First-principles data

Task: estimate the r2SCAN result for Zr3Ru in P4/mmm.
Answer: relative spread of the superconducting gap over the Fermi surface (r2SCAN, with any SOC correction) 58 %, clean-limit λ_L (r2SCAN, SOC-corrected where applicable) 52 nm, r2SCAN superconducting coherence length in the clean limit, including any spin-orbit correction 150 nm, product λ⟨ω²⟩ of EPC constant and mean square phonon frequency in r2SCAN, with any SOC correction 184 meV² and logarithmic average phonon frequency ω_log 16.4 meV

Q: What does HSE06 give for Sr2ScSbO6 in P21/c?
A: The calculated bandgap energy is 5.71 eV.

Task: estimate the r²SCAN+U, with HSE06's ε∞ result for monoclinic Gd₂MoO₆.
Answer: highest zone-centre vibrational frequency including the LO shift 880 cm-1

Task: estimate the HSE06 result for Cs₃NbO₄ in Imm2, No. 44.
Answer: net magnetization 0.00 Bohr magnetons per atom

Task: estimate the r2SCAN result for Ba3Ge6O9N4 in P3.
Answer: average volume per atom 15.6 Å3/atom

Q: What does r2SCAN give for BiSc₆Se₅ in C2/m, No. 12?
A: The width of the photon-energy interval showing hyperbolic behaviour is 0.00 eV, the C* (CIE L*C*h) is 10, the L* is 56.5, the a* (CIE 1976 L*a*b*) is 1, the b* value is -10 and the plasma energy (minimum over polarisation directions) is 2.79 eV.

Task: estimate the r²SCAN+DMFT at 600 K with a fixed double counting result for Al₈Fe₃ in C2/c, No. 15.
Answer: change in resistivity ρ on lowering the assumed scattering rate from Γ to Γ/10 86 %

Task: estimate the r²SCAN, harmonic result for Ag₅Al₂ in C2/c, No. 15.
Answer: upper limit of the r2SCAN phonon spectrum 252 cm-1, lowest r2SCAN phonon frequency at zone-boundary points q = G/2 (negative if imaginary) 38 cm-1 and ω_upper/ω_lower of the lowest phonon gap (r2SCAN, 1 for no gap) 1.079

Task: estimate the r²SCANh, of the electrons alone, at long wavelengths result for NdO₆TaTi in Pna2₁, No. 33.
Answer: birefringence δ 0.122 and refraction index 2.207

Q: What does r²SCAN+rVV10 give for In₂Mg₂Te₅ in P3̄m1, No. 164?
A: The average volume per atom is 32.3 Å3/atom.

Q: What does r2SCAN give for HfTiN2 in P63/mmc?
A: The mass density is 9.89 g/cm3, the decomposition energy (negative if stable) is 53 meV/atom, the atomization energy per atom is 7.06 eV per atom and the D(E_F) is 0.04 per eV per atom.

Q: What does Meep, on r²SCAN with the gap of HSE06 give for Cu₂Li₅Ni₃O₁₀ in P1̄, No. 2?
A: The extinction ratio of the wire grid at 248 nm is 19.8 dB and the wire-grid transmission for the passed polarisation at 248 nm is 43 %.

Task: estimate the HSE06, on the structure from r²SCAN result for O₈Sc₂V₃ in C2/m, No. 12.
Answer: ion-clamped dielectric constant 7.14

Task: estimate the r²SCAN+rVV10 result for the (110) surface plane of Cs₂S₃ in Cmc2₁, No. 36.
Answer: surface energy 0.24 J/m^2

Task: estimate the r2SCAN result for Y3N2 in R-3m (remark: the magnetic order is undecided).
Answer: largest site-resolved magnetic moment 0.10 μB, net magnetization 0.02 T and energetic preference for ferromagnetism over the lowest-lying alternative ordering 2 meV per magnetic atom

Q: What does r2SCAN give for Fe₃Zr in Pm3̄m, No. 221?
A: The largest site-resolved magnetic moment is 2.39 μB, the net magnetization is 1.20 T, the unsigned degree of spin polarisation at E_F is 95 % and the energetic preference for ferromagnetism over the lowest-lying alternative ordering is 91 meV per magnetic atom.